Computed values

Formula, Symmetry, System, Functional, Remark, Defect formation energy [eV]
W3NbS5Te3, "P3m1, No. 156", "neutral Te vacancy (site 3 of 3), 36-atom host supercell, chemical potentials taken from the elemental phases", optB86b-vdW, doubtful: it includes the strain energy of another functional's geometry, 1.40
MgWRh6, P4/mmm, "neutral C interstitial, 32-atom cell, from the pure elements", DFT (LDA), doubtful: it includes the strain energy of another functional's geometry, -0.74
AgPdPtMg, "Pmmm, No. 47", "neutral antisite Mg on the Pd sublattice, 32-atom host supercell, chemical potentials taken from the elemental phases", hybrid DFT (HSE06), doubtful: it includes the strain energy of another functional's geometry, -0.58
ordered W0.75Mo0.25S2, "P-6m2, No. 187", "neutral antisite W on the Mo sublattice, 48-atom host supercell, chemical potentials taken from the elemental phases", SevenNet-l3i5+D3(BJ) (machine-learned potential), -, 0.09
Ag2NiCo5, "Cm, No. 8", "neutral Co vacancy (site 1 of 5), 24-atom host supercell, chemical potentials taken from the elemental phases", hybrid DFT (HSE06), doubtful: it includes the strain energy of another functional's geometry, 0.35
ordered IrGa0.2Al0.8, "P4/mmm, No. 123", "neutral antisite Ga on the Ir sublattice (site 1 of 3), 40-atom host supercell, chemical potentials taken from the elemental phases", DFT (r2SCAN), -, 2.95
Cd2EuSb2, "P-3m1, No. 164", "neutral Cd self-interstitial, 30-atom host supercell, chemical potentials taken from the elemental phases", DFT (r2SCAN), doubtful: it includes the strain energy of another functional's geometry, 1.88
Pt6HfSc, "P4/mmm, No. 123", "neutral Pt vacancy (next to 4 Hf and 8 Pt), 32-atom host supercell, chemical potentials taken from the elemental phases", SOGGA, doubtful: it includes the strain energy of another functional's geometry, 2.72
Ga3Pd2Y2, "C2/m, No. 12", "neutral Pd vacancy, 28-atom host supercell, chemical potentials taken from the elemental phases", PET-OMat-S (machine-learned potential), -, 2.03
TaTi3N, "Pm-3m, No. 221", "neutral Ti vacancy, 40-atom host supercell, chemical potentials taken from the elemental phases", r²SCAN+D3(BJ), -, 4.69
Rh6ZrGe4, "P-6m2, No. 187", "neutral antisite Rh on the Ge sublattice (9-fold site), 33-atom host supercell, chemical potentials taken from the elemental phases", DFT-PBEsol, -, 4.32
AlW4NbN6, "P3m1, No. 156", "neutral antisite Al on the W sublattice (site 3 of 4), 48-atom host supercell, chemical potentials taken from the elemental phases", hybrid DFT (HSE06), doubtful: it includes the strain energy of another functional's geometry, -1.10
Pt3Ir3V2, "P-6m2, No. 187", "neutral antisite Ir on the Pt sublattice, 24-atom host supercell, chemical potentials taken from the elemental phases", PET-OMAD-S (machine-learned potential), -, -0.18
Zr8Al2C3N3, P-3m1, "neutral Al vacancy, 48-atom cell, from the pure elements", r²SCAN+rVV10+SOC, doubtful: it includes the strain energy of another functional's geometry, 3.07
PdZrAs, "P31m, No. 157", "neutral antisite Pd on the Zr sublattice, 27-atom host supercell, chemical potentials taken from the elemental phases", DFT (r2SCAN), -, 1.17
Ca6LaTe8, I4/mmm, "neutral H interstitial, 30-atom cell, from the pure elements", DFT (r2SCAN), -, 0.06